Relaxed structures from a DFT study of SiH2I2 adsorbed on Si-terminated Mo3Si(110) precovered with 8.9 Cl per nm²

They can include metastable forms and reference structures, such as a clean host or a free molecule. Learned potentials proposed many of the starting structures, and made any amorphous part.

A slab (Cl12H2I2Mo48Si25), relaxed in rev-vdW-DF2 with the first 32 atoms held:
89
Lattice="11.9807 0 0 -3.9936 11.2955 0 0 0 27.5" pbc="T T F"
Si 5.99 0 6
Si 9.984 1.412 6
Si 1.997 2.824 6
Si 5.99 4.236 6
Si -1.997 5.648 6
Si 1.997 7.06 6
Si 5.99 8.472 6
Si -1.997 9.884 6
Mo 0.499 0.706 6.865
Mo 3.494 0.706 6.865
Mo -0.499 3.53 6.865
Mo 8.486 3.53 6.865
Mo 4.493 6.354 6.865
Mo 7.488 6.354 6.865
Mo 0.499 9.178 6.865
Mo 3.494 9.178 6.865
Mo 7.987 0.706 7.729
Mo 5.99 2.118 7.729
Mo 3.994 3.53 7.729
Mo 1.997 4.942 7.729
Mo 0 6.354 7.729
Mo -1.997 7.766 7.729
Mo 7.987 9.178 7.729
Mo 5.99 10.589 7.729
Mo 1.498 2.118 8.594
Mo 10.483 2.118 8.594
Mo 6.489 4.942 8.594
Mo 9.485 4.942 8.594
Mo 2.496 7.766 8.594
Mo 5.491 7.766 8.594
Mo -1.498 10.589 8.594
Mo 1.498 10.589 8.594
Si 11.958 0.012 9.45
Si 4.004 1.416 9.447
Si 8.009 2.802 9.405
Si 0.012 4.261 9.417
Si 3.97 5.66 9.45
Si 7.997 7.063 9.447
Si 0.023 8.45 9.404
Si 4.005 9.909 9.417
Mo 6.554 0.792 10.344
Mo 5.445 3.489 10.313
Mo 2.536 3.582 10.334
Mo -1.434 6.439 10.343
Mo -2.542 9.137 10.311
Mo 6.529 9.23 10.333
Mo 9.439 0.628 10.443
Mo 1.451 6.275 10.444
Mo 1.996 0.702 11.134
Mo 0.041 2.148 11.127
Mo 10.003 3.552 11.086
Mo 7.952 4.931 11.082
Mo 5.988 6.35 11.134
Mo 4.035 7.796 11.129
Mo 2.017 9.2 11.087
Mo -0.034 10.578 11.082
Mo 4.431 2.074 12.038
Mo 7.6 2.378 12.011
Mo 8.423 7.725 12.037
Mo -0.389 8.025 12.006
Mo 3.611 5.002 12.054
Mo 7.606 10.647 12.054
Mo 0.309 4.681 12.155
Mo 4.308 10.335 12.154
Si 9.909 5.62 12.634
Si 1.922 11.266 12.635
Si 10.058 1.504 12.754
Si 2.054 2.771 12.845
Si 2.07 7.15 12.753
Si 6.047 8.419 12.846
Si 5.97 4.232 12.86
Si -2.017 9.879 12.859
Cl 11.172 0.389 14.338
Cl 8.654 2.378 14.31
Cl 3.172 6.032 14.342
Cl 0.645 8 14.297
Cl 5.14 0.888 14.4
Cl 9.125 6.535 14.395
Cl 0.051 4.777 14.49
Cl 4.073 10.449 14.489
Cl 2.106 2.382 14.904
Cl 6.162 4.491 14.939
Cl 6.09 8.026 14.904
Cl -1.817 10.139 14.941
I 1.999 9.67 17.501
I -0.898 6.847 17.832
H -1.179 10.075 18.012
Si -0.172 9.094 18.491
H -0.031 9.123 19.969

A slab (Cl12H2I2Mo48Si25), relaxed in rev-vdW-DF2 with the first 32 atoms held:
89
Lattice="11.9807 0 0 -3.9936 11.2955 0 0 0 27.5" pbc="T T F"
Si 5.99 0 6
Si 9.984 1.412 6
Si 1.997 2.824 6
Si 5.99 4.236 6
Si -1.997 5.648 6
Si 1.997 7.06 6
Si 5.99 8.472 6
Si -1.997 9.884 6
Mo 0.499 0.706 6.865
Mo 3.494 0.706 6.865
Mo -0.499 3.53 6.865
Mo 8.486 3.53 6.865
Mo 4.493 6.354 6.865
Mo 7.488 6.354 6.865
Mo 0.499 9.178 6.865
Mo 3.494 9.178 6.865
Mo 7.987 0.706 7.729
Mo 5.99 2.118 7.729
Mo 3.994 3.53 7.729
Mo 1.997 4.942 7.729
Mo 0 6.354 7.729
Mo -1.997 7.766 7.729
Mo 7.987 9.178 7.729
Mo 5.99 10.589 7.729
Mo 1.498 2.118 8.594
Mo 10.483 2.118 8.594
Mo 6.489 4.942 8.594
Mo 9.485 4.942 8.594
Mo 2.496 7.766 8.594
Mo 5.491 7.766 8.594
Mo -1.498 10.589 8.594
Mo 1.498 10.589 8.594
Si 11.958 0.012 9.45
Si 4.004 1.416 9.447
Si 8.009 2.802 9.405
Si 0.012 4.261 9.417
Si 3.97 5.66 9.45
Si 7.997 7.063 9.447
Si 0.023 8.45 9.404
Si 4.005 9.909 9.417
Mo 6.554 0.792 10.344
Mo 5.444 3.489 10.313
Mo 2.536 3.582 10.334
Mo -1.434 6.439 10.343
Mo -2.542 9.137 10.311
Mo 6.528 9.23 10.333
Mo 9.439 0.628 10.443
Mo 1.451 6.275 10.444
Mo 1.996 0.702 11.134
Mo 0.041 2.148 11.127
Mo 10.003 3.552 11.086
Mo 7.952 4.931 11.082
Mo 5.988 6.35 11.134
Mo 4.034 7.796 11.129
Mo 2.017 9.2 11.087
Mo -0.034 10.578 11.082
Mo 4.43 2.075 12.038
Mo 7.599 2.378 12.011
Mo 8.423 7.725 12.037
Mo -0.389 8.025 12.006
Mo 3.61 5.002 12.054
Mo 7.606 10.647 12.053
Mo 0.309 4.681 12.155
Mo 4.308 10.335 12.154
Si 9.909 5.62 12.634
Si 1.922 11.266 12.635
Si 10.058 1.504 12.754
Si 2.053 2.771 12.845
Si 2.07 7.15 12.753
Si 6.046 8.419 12.846
Si 5.969 4.232 12.86
Si -2.017 9.879 12.858
Cl 11.172 0.388 14.338
Cl 8.653 2.378 14.31
Cl 3.172 6.033 14.342
Cl 0.644 8 14.297
Cl 5.139 0.889 14.398
Cl 9.124 6.536 14.394
Cl 0.05 4.778 14.491
Cl 4.072 10.449 14.489
Cl 2.105 2.382 14.904
Cl 6.162 4.492 14.939
Cl 6.09 8.027 14.904
Cl -1.818 10.14 14.94
I 1.973 9.694 17.503
I -0.946 6.894 17.833
H -1.207 10.127 17.985
Si -0.211 9.143 18.479
H -0.081 9.183 19.958

A slab (Cl12H2I2Mo48Si25), relaxed in rev-vdW-DF2 with the first 32 atoms held:
89
Lattice="11.9807 0 0 -3.9936 11.2955 0 0 0 27.5" pbc="T T F"
Si 5.99 0 6
Si 9.984 1.412 6
Si 1.997 2.824 6
Si 5.99 4.236 6
Si -1.997 5.648 6
Si 1.997 7.06 6
Si 5.99 8.472 6
Si -1.997 9.884 6
Mo 0.499 0.706 6.865
Mo 3.494 0.706 6.865
Mo -0.499 3.53 6.865
Mo 8.486 3.53 6.865
Mo 4.493 6.354 6.865
Mo 7.488 6.354 6.865
Mo 0.499 9.178 6.865
Mo 3.494 9.178 6.865
Mo 7.987 0.706 7.729
Mo 5.99 2.118 7.729
Mo 3.994 3.53 7.729
Mo 1.997 4.942 7.729
Mo 0 6.354 7.729
Mo -1.997 7.766 7.729
Mo 7.987 9.178 7.729
Mo 5.99 10.589 7.729
Mo 1.498 2.118 8.594
Mo 10.483 2.118 8.594
Mo 6.489 4.942 8.594
Mo 9.485 4.942 8.594
Mo 2.496 7.766 8.594
Mo 5.491 7.766 8.594
Mo -1.498 10.589 8.594
Mo 1.498 10.589 8.594
Si 11.965 0.002 9.402
Si 4.009 1.41 9.402
Si 7.985 2.797 9.436
Si 0.002 4.263 9.437
Si 3.978 5.649 9.403
Si 8.002 7.057 9.403
Si -0.002 8.444 9.437
Si 3.996 9.911 9.436
Mo 5.458 3.422 10.314
Mo 2.529 3.638 10.314
Mo -2.529 9.069 10.313
Mo 6.523 9.285 10.315
Mo 9.426 0.644 10.414
Mo 6.549 0.768 10.411
Mo 1.438 6.292 10.414
Mo -1.438 6.415 10.414
Mo 1.997 0.706 11.021
Mo 5.99 6.353 11.022
Mo 0.006 2.13 11.107
Mo 9.984 3.531 11.141
Mo 7.982 4.931 11.108
Mo 3.998 7.776 11.107
Mo 1.997 9.177 11.142
Mo -0.005 10.579 11.107
Mo 4.372 1.933 11.99
Mo 3.614 5.125 11.992
Mo 8.366 7.581 11.991
Mo 7.61 10.777 11.988
Mo 7.605 2.34 12.203
Mo 0.382 4.72 12.207
Mo -0.381 7.986 12.205
Mo 4.375 10.368 12.202
Si 1.99 2.778 12.634
Si 5.997 4.282 12.634
Si 5.981 8.423 12.632
Si -1.989 9.927 12.63
Si 10.092 1.493 12.82
Si 9.875 5.569 12.824
Si 2.106 7.137 12.823
Si 1.891 11.22 12.819
Cl 3.126 2.132 14.35
Cl -3.124 10.576 14.345
Cl 4.874 4.921 14.359
Cl 7.111 7.798 14.353
Cl 7.411 2.359 14.537
Cl 0.58 4.696 14.542
Cl -0.583 8.003 14.54
Cl 4.582 10.347 14.535
Cl 10.59 1.734 14.827
Cl 9.38 5.321 14.833
Cl 2.6 7.391 14.832
Cl 1.405 10.968 14.832
H -0.75 10.309 16.636
I 1.249 1.298 17.771
I 8.816 8.542 17.871
Si -1.592 10.425 17.853
H -0.789 10.373 19.101

A slab (Cl12H2I2Mo48Si25), relaxed in rev-vdW-DF2 with the first 32 atoms held:
89
Lattice="11.9807 0 0 -3.9936 11.2955 0 0 0 27.5" pbc="T T F"
Si 5.99 0 6
Si 9.984 1.412 6
Si 1.997 2.824 6
Si 5.99 4.236 6
Si -1.997 5.648 6
Si 1.997 7.06 6
Si 5.99 8.472 6
Si -1.997 9.884 6
Mo 0.499 0.706 6.865
Mo 3.494 0.706 6.865
Mo -0.499 3.53 6.865
Mo 8.486 3.53 6.865
Mo 4.493 6.354 6.865
Mo 7.488 6.354 6.865
Mo 0.499 9.178 6.865
Mo 3.494 9.178 6.865
Mo 7.987 0.706 7.729
Mo 5.99 2.118 7.729
Mo 3.994 3.53 7.729
Mo 1.997 4.942 7.729
Mo 0 6.354 7.729
Mo -1.997 7.766 7.729
Mo 7.987 9.178 7.729
Mo 5.99 10.589 7.729
Mo 1.498 2.118 8.594
Mo 10.483 2.118 8.594
Mo 6.489 4.942 8.594
Mo 9.485 4.942 8.594
Mo 2.496 7.766 8.594
Mo 5.491 7.766 8.594
Mo -1.498 10.589 8.594
Mo 1.498 10.589 8.594
Si 11.965 0.002 9.402
Si 4.009 1.41 9.402
Si 7.985 2.797 9.436
Si 0.002 4.263 9.436
Si 3.978 5.65 9.404
Si 8.003 7.057 9.403
Si -0.002 8.444 9.436
Si 3.996 9.911 9.436
Mo 5.458 3.423 10.314
Mo 2.529 3.637 10.314
Mo -2.529 9.07 10.313
Mo 6.523 9.284 10.313
Mo 9.426 0.644 10.413
Mo 6.548 0.768 10.413
Mo 1.439 6.292 10.413
Mo -1.438 6.415 10.414
Mo 1.997 0.706 11.021
Mo 5.99 6.354 11.024
Mo 0.006 2.13 11.107
Mo 9.984 3.53 11.14
Mo 7.981 4.93 11.107
Mo 4 7.777 11.108
Mo 1.997 9.177 11.141
Mo -0.004 10.578 11.107
Mo 4.371 1.932 11.99
Mo 3.613 5.125 11.992
Mo 8.367 7.582 11.992
Mo 7.609 10.775 11.988
Mo 7.605 2.34 12.203
Mo 0.382 4.722 12.203
Mo -0.381 7.986 12.203
Mo 4.377 10.368 12.204
Si 1.991 2.778 12.635
Si 5.996 4.281 12.634
Si 5.986 8.427 12.635
Si -1.99 9.929 12.63
Si 10.092 1.49 12.819
Si 9.872 5.568 12.823
Si 2.108 7.139 12.823
Si 1.89 11.217 12.821
Cl -3.134 10.575 14.342
Cl 3.119 2.129 14.352
Cl 4.869 4.918 14.359
Cl 7.11 7.786 14.36
Cl 7.408 2.356 14.537
Cl 0.582 4.715 14.535
Cl -0.583 7.997 14.535
Cl 4.58 10.355 14.54
Cl 10.592 1.753 14.824
Cl 9.382 5.314 14.832
Cl 2.602 7.397 14.832
Cl 1.392 10.969 14.828
H 7.655 10.998 17.252
I 1.056 2.589 17.738
I -1.213 10.209 17.704
Si 0.737 0.194 18.16
H 0.378 0.01 19.589
